Crystal & Space group & Case & Functional & Remark & Result \\
\hline
B2 AuZn & Pm$\bar{3}$m & r2SCAN-relaxed structure & PBEsol & the lattice has imaginary phonons at 295 K in one or more functionals & average Fermi velocity 14.9 ×10⁵ m/s \\
gaseous GeMe2(NCO) & - & name: (isocyanato)dimethylgermanium & ωB97M-V//ωB97X-D3(BJ) & not checked against measurements & AEA 2.11 eV \\
antipolar orthorhombic (Pbca) ZrO2 with Mo on 12.5% of the cation sites and compensating vacancies on 6.25% of the cation sites & - & stress-free, one quasi-random Zr26Mo4O64 cell & HSE06 on r²SCAN+rVV10 geometries & not checked against measurements & total energy difference with respect to the polar Pca2_1 polymorph 43.4 meV per formula unit \\
S substituting for Cu at the metastable form of the coincidence interface of Al-terminated θ-CuAl2(001) with Ta-terminated WC-type TaN(0001) & - & 1.08 nm² of interface per solute atom, surface cell ratio 3:15, relative rotation 15°, residual TaN strain 0.1% / -3.7% & RPBE & not checked against measurements; an idealized interface, with no sites tried inside the TaN; the clean interface may be only metastable & lowest segregation energy, referenced to a substitutional site in bulk CuAl$_{2}$ (negative values favour segregation) -1.48 eV \\
Hf(NMe2)4 adsorbed on bare amorphous InGaZnO4 & - & coverage 0.86 × 10¹⁴ cm⁻², molecular state & r²SCAN+rVV10 & partly dissociated, with a bond stretched by over 18%; one small patch, and a learned potential made the glass & largest Δd(C-H) on adsorption -0.012 Å \\
bare Ru(0001) surface & - & (2,4-dimethylpentadienyl)(ethylcyclopentadienyl)ruthenium adsorbed on a full inhibitor layer of trimethoxy(propyl)silane (bound by Si(nPr)(OMe)3 → SiC6H15O3* + ½ H2; 1.9 per nm²), lateral cell area 1.57 nm², under 10 Pa of gas & transition-state theory on optB88-vdW//r²SCAN+rVV10 & not checked against measurements; with estimated vibrations & log10 θ$_{mol}$,eq (fractional, non-reactive) at 250 °C -7.0 \\
dissociation of adsorbed CH$_{3}$ into adsorbed CH$_{2}$ and H on Mo(110) & - & - & r²SCAN+rVV10//rev-vdW-DF2 & not checked against measurements & ΔE$_{rxn}$ (species adsorbed separately) -0.32 eV \\
rhodium aluminide & Pm$\bar{3}$m & freestanding 0.63-nm-thick (110)-oriented thin film, thickness: 3 atomic layers, top-side adsorbate: ordered N at 8 atoms/nm², temperature: 300 K, transport direction: [001] & PBEsol on rescaled r²SCAN geometries & not checked against measurements; functionals differ widely on its moments & ballistic Landauer conductance per unit width at μ − E$_{F}$ = -0.2 eV 7.72 G₀/nm; ballistic Landauer conductance per unit width at μ − E$_{F}$ = -0.1 eV 7.00 G₀/nm; ballistic Landauer conductance per unit width at μ − E$_{F}$ = +0.1 eV 7.00 G₀/nm; ballistic Landauer conductance per unit width at μ − E$_{F}$ = +0.2 eV 5.88 G₀/nm \\